{"formula": "HfTi3O8", "sg": "C2/m", "case": "-1.5% uniaxial strain along [001]", "xc": "PBE", "reciprocal of the direction-averaged inverse hole effective mass [m₀]": 3.018, "strain energy [meV per atom]": 1.167, "uniaxial tensile stress (negative in compression) [GPa]": -2.155}
{"formula": "cubic perovskite yttrium orthoaluminate", "xc": "r2SCAN", "reciprocal of the direction-averaged inverse hole effective mass [m₀]": 0.756, "isotropic shear modulus μ (Hill approximation) [GPa]": 154.4, "VRH Young's modulus [GPa]": 376.0, "C11 [GPa]": 408.9, "C12 [GPa]": 128.2}
{"formula": "ordered AgTa0.5Nb0.5O3", "sg": "#146", "xc": "PBE", "reciprocal of the direction-averaged inverse hole effective mass [m₀]": 1.806}
{"formula": "PbSnO2", "case": "two-dimensional crystal, in-plane uniaxial ε = +2%, ⊥ shortest lattice translation", "xc": "optB88-vdW", "reciprocal of the direction-averaged inverse hole effective mass [m₀]": 4.243}
{"formula": "GaB2N2P", "sg": "#38", "case": "in the AlB2N2P lattice", "xc": "mBJ", "reciprocal of the direction-averaged inverse hole effective mass [m₀]": 0.796}
{"formula": "rock-salt strontium sulfide", "case": "under 3 GPa", "xc": "PBE", "reciprocal of the direction-averaged inverse hole effective mass [m₀]": 0.526}
{"formula": "ordered GeS0.25Se0.75", "sg": "#6", "xc": "vdW-DF-cx", "remark": "doubtful", "reciprocal of the direction-averaged inverse hole effective mass [m₀]": 0.408}
{"formula": "germanium monoxide (GeO)", "sg": "#36", "case": "under 2 GPa", "xc": "rev-vdW-DF2", "reciprocal of the direction-averaged inverse hole effective mass [m₀]": 1.192}
{"formula": "Y2HfTiO7", "sg": "#8", "case": "under 2.5 GPa", "xc": "PBE", "remark": "doubtful", "reciprocal of the direction-averaged inverse hole effective mass [m₀]": 3.470}
{"formula": "ζ-niobium pentoxide", "case": "+0.8% [010] uniaxial strain", "xc": "PBE", "reciprocal of the direction-averaged inverse hole effective mass [m₀]": 3.701}
{"formula": "ScGa3N4", "sg": "Pm", "xc": "r2SCAN", "reciprocal of the direction-averaged inverse hole effective mass [m₀]": 0.559}
{"formula": "antiperovskite Na3OCl", "case": "(111)-plane biaxial strain: -2%", "xc": "LDA", "reciprocal of the direction-averaged inverse hole effective mass [m₀]": 1.580, "strain energy [meV per atom]": 3.050, "mean in-plane stress σ_∥ (positive = tensile) [GPa]": -1.565}
{"formula": "Ag2VNbO6", "sg": "#146", "xc": "optB88-vdW", "remark": "doubtful", "reciprocal of the direction-averaged inverse hole effective mass [m₀]": 2.367}
{"formula": "InB2N3", "sg": "#193", "xc": "LDA", "reciprocal of the direction-averaged inverse hole effective mass [m₀]": 1.024}
{"formula": "InGa2Al3Sb6", "sg": "#6", "xc": "PBEsol", "reciprocal of the direction-averaged inverse hole effective mass [m₀]": 0.098}
{"formula": "MoSSe", "sg": "#186", "xc": "PBE", "reciprocal of the direction-averaged inverse hole effective mass [m₀]": 0.788}
{"formula": "LaScNb2O8", "sg": "I-4", "xc": "PBE", "remark": "doubtful", "reciprocal of the direction-averaged inverse hole effective mass [m₀]": 1.796}
{"formula": "AlB5N6", "sg": "Amm2", "case": "at 6 GPa", "xc": "rev-vdW-DF2", "remark": "doubtful", "reciprocal of the direction-averaged inverse hole effective mass [m₀]": 1.142}
{"formula": "MgCd2HgTe4", "sg": "Cm", "xc": "PBE", "reciprocal of the direction-averaged inverse hole effective mass [m₀]": 0.156, "isotropic shear modulus μ (Hill approximation) [GPa]": 12.82, "VRH Young's modulus [GPa]": 34.54, "ν (Hill average)": 0.347, "longitudinal sound velocity v_l (polycrystalline) [km/s]": 3.122}
{"formula": "Y2SiGeO7", "sg": "#8", "case": "-3% [010] uniaxial strain", "xc": "PBEsol", "remark": "doubtful", "reciprocal of the direction-averaged inverse hole effective mass [m₀]": 2.456}
{"formula": "hexagonal lanthanum oxide", "xc": "PBEsol", "remark": "doubtful", "reciprocal of the direction-averaged inverse hole effective mass [m₀]": 1.560}
{"formula": "ScGaO3", "sg": "#155", "xc": "LDA", "remark": "doubtful", "reciprocal of the direction-averaged inverse hole effective mass [m₀]": 1.387}
{"formula": "Y3Sc4GaN8", "sg": "#6", "xc": "PBE", "reciprocal of the direction-averaged inverse hole effective mass [m₀]": 0.423}
{"formula": "ordered CuIn0.5Ga0.5S2", "sg": "#82", "case": "-1.5% equibiaxial strain in (001), other strain components zero", "xc": "PBE", "reciprocal of the direction-averaged inverse hole effective mass [m₀]": 0.247, "strain energy [meV per atom]": 4.734, "mean in-plane stress σ_∥ (positive = tensile) [GPa]": -2.396}
{"formula": "Mo2S3Se", "sg": "P3m1", "case": "-1.5% biaxial strain in the (0001) plane", "xc": "PBE+D3(BJ)", "reciprocal of the direction-averaged inverse hole effective mass [m₀]": 0.879, "strain energy [meV per atom]": 7.345, "mean in-plane stress σ_∥ (positive = tensile) [GPa]": -4.270}
{"formula": "Cd3HgZn2Te6", "sg": "Cm", "xc": "r2SCAN", "reciprocal of the direction-averaged inverse hole effective mass [m₀]": 0.204}
{"formula": "rhombohedral lanthanum aluminate", "case": "(11-20)-plane biaxial strain: +2%", "xc": "LDA", "reciprocal of the direction-averaged inverse hole effective mass [m₀]": 1.344, "strain energy [meV per atom]": 9.650, "mean in-plane stress σ_∥ (positive = tensile) [GPa]": 7.833}
{"formula": "MgCd2Zn2Te5", "sg": "Imm2", "xc": "PBEsol", "reciprocal of the direction-averaged inverse hole effective mass [m₀]": 0.207}
{"formula": "tantalum pentoxide (Ta2O5)", "sg": "#65", "case": "(100)-plane biaxial strain: -1%", "xc": "PBE", "reciprocal of the direction-averaged inverse hole effective mass [m₀]": 2.181, "strain energy [meV per atom]": 4.563, "mean in-plane stress σ_∥ (positive = tensile) [GPa]": -4.961}
{"formula": "ZrWO5", "sg": "#25", "xc": "PBE", "remark": "doubtful", "reciprocal of the direction-averaged inverse hole effective mass [m₀]": 2.451}
{"formula": "NaTlO", "sg": "#186", "case": "(0001)-plane biaxial strain: -0.5%", "xc": "WC", "reciprocal of the direction-averaged inverse hole effective mass [m₀]": 1.523}
{"formula": "KLaGeO4", "sg": "P4/nmm", "xc": "r2SCAN", "reciprocal of the direction-averaged inverse hole effective mass [m₀]": 1.787}